Simulation summary

C$_{10}$H$_{5}$ClF$_{2}$P$_{2}$OS in P$\bar{1}$, no. 2 by PBE0-1/3 -> calculated smallest valence-to-conduction band gap at the same k-point 4.363 eV
RuIn$_{3}$ in P4$_{2}$/mnm, no. 136, -0.75% (110) biaxial strain by r2SCAN meta-GGA -> calculated smallest valence-to-conduction band gap at the same k-point 0.697 eV
C$_{16}$H$_{22}$O$_{8}$ in P$\bar{1}$, no. 2 by HSE06+D3(BJ) (remark: doubtful: the cell isn't fully relaxed) -> calculated smallest valence-to-conduction band gap at the same k-point 3.993 eV, harmonic average of the effective mass of holes over crystal directions 3.890 m0
Sc5CuSe6S2 in R3m, +0.5% biaxial strain in the (0001) plane by N12-SX -> calculated smallest valence-to-conduction band gap at the same k-point 1.884 eV